The reaction P-O + NH3 → P-NH2 + H-O of one molecule with one P-O bond in phosphosilicate glass with one P to eight Si (modelled as Si32P4O74) (at one 1.56 Å bond picked as typical, with the attacked P bonded to 4 O, and the leaving O to 1 P and 1 Si at an angle of 143° to the bond) was studied in r²SCAN+rVV10 (remark: barely checked against measurements; the glass is a bond-switching model; probably about 0.2 eV too low, to judge by coupled cluster on molecules; the highest of 2 saddles; the H passes by way of another atom; a higher saddle may lie on the way), where its reaction barrier measured from the free molecule and the empty glass equals 1.45 eV.

the gas-phase dissociation SiMe2(NEt2) → SiMe(NEt2) + CH3 was studied in CCSD(T)//ωB97X-D3(BJ) (remark: not checked against measurements), where its bond dissociation energy (BDE) at 0 K equals 1.98 eV.

the Al-terminated γ-TiAl(110) surface with adsorbed Al(N(CH3)2)F2 was studied in rev-vdW-DF2 (remark: this method missed its lab check on binding energies), where its Gibbs adsorption energy within the harmonic approximation at 200 °C and 10 Pa equals -1.10 eV, its Gibbs adsorption energy within the harmonic approximation at 300 °C and 10 Pa equals -0.82 eV and its Gibbs adsorption energy within the harmonic approximation at 400 °C and 10 Pa equals -0.53 eV.

gaseous Pt(CO)2 (name: dicarbonylplatinum) was studied in CCSD(T)//ωB97X-D3(BJ), where its IE_ad equals 9.09 eV.

Within CCSD(T)//ωB97X-D3(BJ), gaseous CaI (name: calcium monoiodide) (remark: not checked against measurements; probably a little low, as the bonds to iodine come out too short) is found to have a vertical EA of 1.31 eV and a VDE of the anion of 1.39 eV.

Within hybrid DFT (HSE06), a Va_{As}-Va_{Ga} pair in CuAu-I ordered In0.5Ga0.5As (ordered alloy, lowest-energy configuration for each charge state) (remark: not checked against measurements) is found to have a relaxation volume of the defect with charge 0 of 2.6 Å^3, a biaxial strain coefficient of the formation energy, (001) plane, tensile strain positive, charge state q = 0 of -35 meV/%, a lower limit over orientations of the formation energy vs. tensile strain slope, [100] uniaxial stress in the tetragonal setting, charge 0 of -33 meV/% and an upper limit over orientations of the formation energy vs. tensile strain slope, [100] uniaxial stress in the tetragonal setting, charge 0 of -1 meV/%.

a rhombohedral-stacked MoS2 bilayer in the AbA BcB configuration (compressed along the stacking direction at 1 GPa, stacking written bottom first, anions in caps) was studied in HSE06 on r²SCAN+rVV10 geometries (remark: not checked against measurements), where its theoretical band gap equals 1.61 eV.

Bis(2,4-dimethylpentadienyl)ruthenium adsorbed on a full inhibitor layer of (dimethylamino)trimethylsilane (bound by SiMe3(NMe2) + H* → SiC3H9* + C2H7N; 2.8 per nm²), less one molecule per cell, on amorphous SiO2 with 4.1 OH per 100 Å² of surface (surface cell area 1.45 nm²) was studied in transition-state theory on HSE06-D3(BJ)//r²SCAN+rVV10 (remark: not checked against measurements; one patch of a glass that a learned potential made; the slab has a lower form; with estimated vibrations), where its Arrhenius activation energy of molecular desorption at 250 °C equals 0.71 eV, its log10 of the first-order rate constant for molecular desorption in s⁻¹ at 150 °C equals 10.5 and its log10 of the first-order rate constant for molecular desorption in s⁻¹ at 250 °C equals 12.1.

Within scalar-relativistic r²SCAN, an isolated pair of neutral Sr and Sb atoms (lowest electronic state found, head-on collision, by centre-of-mass energy) (remark: not checked against measurements) is found to have a turning-point distance for a collision energy of 1000 eV of 0.696 angstrom and a turning-point distance for a collision energy of 3000 eV of 0.4889 angstrom.

Within transition-state theory on r²SCAN+rVV10, the reaction HfCpCl3 → C5H4Cl3Hf* + H* (by C-H scission; HfCpCl3 = trichloro(cyclopentadienyl)hafnium) at a full inhibitor layer of butanethiol (bound by BuSH → C4H9* + S* + ½ H2; 2.7 per nm²) on clean W(110) (10 Pa gas pressure, 1.48 nm² cell) (remark: not checked against measurements; assumes that the H is carried off; the inhibitors move aside, over an unknown barrier; with estimated vibrations) is found to have a log10 of the site-normalised net rate (s⁻¹) at 150 °C, parallel reactions not considered of -7.6, a log10 of the site-normalised net rate (s⁻¹) at 250 °C, parallel reactions not considered of -6.5 and a log10 of the site-normalised net rate (s⁻¹) at 350 °C, parallel reactions not considered of -5.7.

Within r²SCAN ΔSCF on r²SCAN+rVV10 geometries, a C atom (bonded to 2 H, O and C) of intact adsorbed EtOH on pristine (0001) facet of α-phase Al2O3 (surface coverage 0.73 nm⁻²) (remark: not checked against measurements) is found to have a core-level C 1s binding-energy shift (relative to C bonded to 2 H, O and C in gaseous EtOH) of 0.24 eV, an initial-state part of the C 1s shift (relative to C bonded to 2 H, O and C in gaseous EtOH) of 1.24 eV and a final-state (screening) part of the C 1s shift (relative to C bonded to 2 H, O and C in gaseous EtOH) of -1.00 eV.

an isolated neutral Mg–Mo atom pair (zero of energy at infinitely separated atoms, lowest electronic state obtained) was studied in scalar-relativistic PBE0 (remark: not checked against measurements), where its pair interaction energy at an interatomic distance of 1.8 Å equals 5.196 eV, its pair interaction energy at an interatomic distance of 2 Å equals 2.731 eV, its pair interaction energy at an interatomic distance of 2.2 Å equals 1.076 eV, its pair interaction energy at an interatomic distance of 2.4 Å equals 0.198 eV, its pair interaction energy at an interatomic distance of 2.6 Å equals -0.229 eV and its pair interaction energy at an interatomic distance of 2.8 Å equals -0.400 eV.